First-principles data

adsorbate-free Cu(111), C atom (bonded to O and 2 C; one of 2 alike) of intact adsorbed acetylacetone (enol), at a coverage of 1.14/nm² | r²SCAN+rVV10 | d(C–O): 1.27 Å | d_min(C–C): 1.42 Å | maximum C–C bond length: 1.49 Å | Δz above the uppermost heavy atom of the adsorbate-free surface: 2.9 Å
α-quartz SiO2 (space group P3221, trigonal), Al_Si-C_O complex, charge state +1, C1 symmetry | DFT-r2SCAN | C-O bond distance at the defect site: 1.288 Å | total magnetic moment (spin contribution): 0 Bohr magnetons
bare Ru(0001), C atom (in C9H9O3Ru; bonded to O and Ru; one of 3 alike) of the adsorbed product of the step Ru(dmbd)(CO)3 → C9H9O3Ru* + H* (Ru(dmbd)(CO)3 dissociates at a C-H bond of one of the diene's methyls; dmbd = 2,3-dimethylbutadiene), coverage 0.99 per nm² | r²SCAN+rVV10 (remark: the product may have lower forms) | d(C–O): 1.14 Å | d(C–Ru): 1.90 Å | Δz above the uppermost heavy atom of the adsorbate-free surface: 4.6 Å
gaseous tris(acetylacetonato)indium (In(acac)3), C atom (bonded to O and 2 C; one of 6 alike), free molecule | r²SCAN+rVV10 | d(C–O): 1.27 Å | d_min(C–C): 1.40 Å | maximum C–C bond length: 1.50 Å
pristine β-Ga2O3(010), C atom (in C5H7O2; bonded to O and 2 C; one of 2 alike) of reacted acetylacetone (enol) (split into C5H7O2 (on Ga) and H (on O)), at a coverage of 0.73/nm² | r²SCAN+rVV10 (remark: the surface is metastable, as it has a lower form; other products may be lower) | d(C–O): 1.28 Å | d_min(C–C): 1.39 Å | maximum C–C bond length: 1.50 Å | Δz above the uppermost heavy atom of the adsorbate-free surface: 3.0 Å
adsorbate-free Ta(110), C atom (in C8H10O2Ru; bonded to O and Ru, and to 3 Ta of the surface; one of 2 alike) of the adsorbed product of the step Ru(dmbd)(CO)3 → Ru(dmbd)(CO)2* + CO* (dmbd = 2,3-dimethylbutadiene), at a coverage of 0.81/nm² | r²SCAN+rVV10 (remark: the product may have lower forms) | d(C–O): 1.38 Å | d(C–Ru): 2.11 Å | shortest C(adsorbate)–Ta(surface) bond length: 2.13 Å | longest C–Ta(surf) bond length: 2.28 Å | Δz above the uppermost heavy atom of the adsorbate-free surface: 1.4 Å
Ir(111), with a quarter layer of O in fcc hollows (2×2), C atom (bonded to O and Mo; one of 4 alike) of intact adsorbed Mo(CO)6, coverage 0.98 per nm² | r²SCAN+rVV10 (remark: partly dissociated, with a bond stretched by over 18%; at best metastable, as a reacted form is lower; a bond of the surface opens) | d(C–O): 1.14 Å | d(C–Mo): 2.05 Å | Δz above the uppermost heavy atom of the adsorbate-free surface: 3.7 Å
pristine (101) facet of anatase TiO2, C atom (in C5HF6O2; bonded to O and 2 C; one of 2 alike) of reacted hexafluoroacetylacetone (enol) (split into C5HF6O2 (on Ti) and H (on O)), at a coverage of 0.86/nm² | r²SCAN+rVV10 (remark: other products may be lower) | d(C–O): 1.26 Å | d_min(C–C): 1.39 Å | maximum C–C bond length: 1.54 Å | Δz above the uppermost heavy atom of the adsorbate-free surface: 2.3 Å
clean (010)-oriented NiSi surface (Pnma convention, b shorter than a and c), C atom (in C5CrO5; bonded to O and Cr; one of 4 alike) of reacted Cr(CO)6 (split into C5CrO5 (on Ni and Si) and CO (on Ni)), at a coverage of 0.89/nm² | r²SCAN+rVV10 (remark: the thin slab distorts; the surface is metastable, as it has a lower form; other products may be lower) | d(C–O): 1.15 Å | d(C–Cr): 1.87 Å | Δz above the uppermost heavy atom of the adsorbate-free surface: 2.7 Å
bare Mo(110), C atom (in C6H5CoO; bonded to O and Co, and to 3 Mo of the surface) of the adsorbed product of the step CoCp(CO)2 → Co(C5H5)(CO)* + CO*, coverage 0.89 per nm² | r²SCAN+rVV10 (remark: the product may have lower forms) | d(C–O): 1.35 Å | d(C–Co): 1.90 Å | shortest C(adsorbate)–Mo(surface) bond length: 2.07 Å | longest C–Mo(surf) bond length: 2.28 Å | Δz above the uppermost heavy atom of the adsorbate-free surface: 1.3 Å
a-Si3N4 with 4.3 NH2/nm² and 4.3 NH/nm², C atom (in C5HF6O2, which has no bond to the surface; bonded to O and 2 C; one of 2 alike) of reacted hexafluoroacetylacetone (enol) (split into C5HF6O2 (with no bond to the surface) and H (on N)), at a coverage of 0.86/nm² | r²SCAN+rVV10 (remark: one small patch, and a learned potential made the glass; the surface is metastable, as it has a lower form; other products may be lower) | d(C–O): 1.24 Å | d_min(C–C): 1.41 Å | maximum C–C bond length: 1.55 Å | Δz above the uppermost heavy atom of the adsorbate-free surface: 1.4 Å
monoclinic HfO2, C_O-S_O complex, q = +2, 3-coordinate O site, point group C1 | DFT-r2SCAN (remark: the structure may be metastable in r2SCAN) | C-O bond distance at the defect site: 1.521 Å | total magnetic moment (spin contribution): 0 Bohr magnetons
clean RuAl(110), C atom (bonded to O and Cr, and to 2 Ru and Al of the surface; one of 4 alike) of intact adsorbed Cr(CO)6, at a coverage of 1.00/nm² | r²SCAN+rVV10 (remark: at best metastable, as a reacted form is lower) | d(C–O): 1.23 Å | d(C–Cr): 2.07 Å | shortest C(adsorbate)–Ru(surface) bond length: 2.13 Å | longest C–Ru(surf) bond length: 2.22 Å | C–Al bond length to the surface: 2.23 Å | Δz above the uppermost heavy atom of the adsorbate-free surface: 1.6 Å
Si(100)-(2×1), with one OH and one H on each dimer, and every OH on the same side of the row, C atom (in C5H2F6O2; bonded to O and 2 C, and to Si of the surface) of reacted hexafluoroacetylacetone (enol) (inserted into a surface Si-Si bond), coverage 0.85 per nm² | r²SCAN+rVV10 (remark: other products may be lower) | d(C–O): 1.43 Å | d_min(C–C): 1.51 Å | maximum C–C bond length: 1.54 Å | C–Si bond length to the surface: 1.97 Å | Δz above the uppermost heavy atom of the adsorbate-free surface: 0.1 Å
bare Rh(111), C atom (in C4O4W; bonded to O and W, and to 3 Rh of the surface) of reacted W(CO)6 (split into C4O4W (on Rh) and 2 × CO (on Rh)), coverage 1.01 per nm² | r²SCAN+rVV10 (remark: other products may be lower) | d(C–O): 1.21 Å | d(C–W): 2.08 Å | shortest C(adsorbate)–Rh(surface) bond length: 2.16 Å | longest C–Rh(surf) bond length: 2.43 Å | Δz above the uppermost heavy atom of the adsorbate-free surface: 1.8 Å
(111)-oriented bixbyite In2O3 with a bare surface, C atom (in C5H7O2; bonded to O and 2 C; one of 2 alike) of reacted acetylacetone (enol) (split into C5H7O2 (on In) and H (on O)), at a coverage of 0.56/nm² | r²SCAN+rVV10 (remark: other products may be lower) | d(C–O): 1.27 Å | d_min(C–C): 1.41 Å | maximum C–C bond length: 1.50 Å | Δz above the uppermost heavy atom of the adsorbate-free surface: 1.4 Å
pristine CoSi2(111) terminated by a complete Si–Co–Si triple layer, C atom (in CO; bonded to O, and to Co of the surface) of reacted Co(CO)3(NO) (split into C2CoNO3 (on Co and Si) and CO (on Co)), at a coverage of 0.91/nm² | r²SCAN+rVV10 (remark: other products may be lower) | d(C–O): 1.15 Å | C–Co bond length to the surface: 1.73 Å | Δz above the uppermost heavy atom of the adsorbate-free surface: 1.4 Å
bare AlN(10-10), C atom (in C5H7O2; bonded to O and 2 C, and to N of the surface) of reacted acetylacetone (enol) (split into C5H7O2 (on Al and N) and H (on N)), coverage 1.08 per nm² | r²SCAN+rVV10 (remark: other products may be lower) | d(C–O): 1.41 Å | d_min(C–C): 1.52 Å | maximum C–C bond length: 1.53 Å | C–N bond length to the surface: 1.56 Å | Δz above the uppermost heavy atom of the adsorbate-free surface: 1.6 Å
adsorbate-free Co(0001), C atom (in C8H10O2Ru; bonded to O and Ru, and to 3 Co of the surface; one of 2 alike) of the adsorbed product of the step Ru(dmbd)(CO)3 → Ru(dmbd)(CO)2* + CO* (dmbd = 2,3-dimethylbutadiene), at a coverage of 1.19/nm² | r²SCAN+rVV10 (remark: the product may have lower forms) | d(C–O): 1.23 Å | d(C–Ru): 1.98 Å | shortest C(adsorbate)–Co(surface) bond length: 2.03 Å | longest C–Co(surf) bond length: 2.15 Å | Δz above the uppermost heavy atom of the adsorbate-free surface: 1.6 Å
adsorbate-free Al(111), C atom (bonded to O, and to Al of the surface) of intact adsorbed CO, at a coverage of 0.91/nm² | r²SCAN+rVV10 | d(C–O): 1.14 Å | C–Al bond length to the surface: 2.01 Å | Δz above the uppermost heavy atom of the adsorbate-free surface: 2.1 Å
α-Al2O3, C_i center, charge state 0, C1 symmetry | DFT-r2SCAN | C-O bond distance at the defect site: 1.310 Å | total magnetic moment (spin contribution): 0 Bohr magnetons
bare W(110), C atom (in C8H8O2Ru; bonded to O and Ru, and to 3 W of the surface; one of 2 alike) of reacted tricarbonyl(1,3-cyclohexadiene)ruthenium (split into C8H8O2Ru (on W) and CO (on W)), coverage 0.88 per nm² | r²SCAN+rVV10 (remark: other products may be lower) | d(C–O): 1.33 Å | d(C–Ru): 2.05 Å | shortest C(adsorbate)–W(surface) bond length: 2.13 Å | longest C–W(surf) bond length: 2.31 Å | Δz above the uppermost heavy atom of the adsorbate-free surface: 1.5 Å
clean NiAl(110), C atom (bonded to O and Co, and to Ni of the surface) of intact adsorbed Co(CO)3(NO), at a coverage of 1.08/nm² | r²SCAN+rVV10 | d(C–O): 1.17 Å | d(C–Co): 1.94 Å | C–Ni bond length to the surface: 1.89 Å | Δz above the uppermost heavy atom of the adsorbate-free surface: 1.9 Å